{"formula": "Li2TlGaSe4", "sg": "Ama2", "xc": "PET-OMAD-S (machine-learned potential)", "energy of formation [eV/atom]": -0.7}
{"formula": "Si2SbTe2Se", "sg": "Pm", "xc": "optB88-vdW", "energy of formation [eV/atom]": 0.1}